Computed values

Compound; Case; Functional; Remark; Result
H⁺ fragment ion production via e⁻ + SnHCl₂ → SnCl₂ + H⁺ + 2e⁻ in the gas phase; -; CCSD(T)//ωB97X-D3(BJ); not checked against measurements; thermochemical onset at 0 K 14.60 eV
the reaction Rh(CH3C(O)CHC(CH2)O)(acac)* → Rh(acac)* + CH3C(O)CHC(CH2)O* on Rh(111) precovered with 2.5 I per nm²; 1.57 nm² cell, acac: acetylacetonate; optB88-vdW//rev-vdW-DF2; "the same calculation in rev-vdW-DF2 missed its lab check on clean surfaces' barriers; DFT didn't follow the whole path; the clean surface's cell may differ in width; the clean surface's value is doubtful"; transition-state destabilization relative to the clean surface, both energies referenced to the gas (positive = less stable) 0.30 eV
the gas-phase reaction WOCl → WO + Cl; -; rev-vdW-DF2//PBE0-D3(BJ); "spin-orbit coupling is treated only roughly; a ground state's spin is unsure"; ΔH_rxn at 298 K 437.5 kJ mol⁻¹
a-InGaO (In:Ga = 3:1); "O atom (bonded to 3 In and 1 Ga; 3.95 Å from the defect) at interstitial H (charge +1; as a hydroxyl; nearest metals In at 2.5 Å, In at 2.7 Å, In at 2.7 Å, Ga at 2.8 Å and Ga at 2.9 Å)"; HSE06 on r2SCAN geometries; "such values missed their lab check; a learned potential made the glass; includes a lasting rearrangement of the glass"; electric quadrupole coupling constant C_Q of the O-17 nucleus -3.04 MHz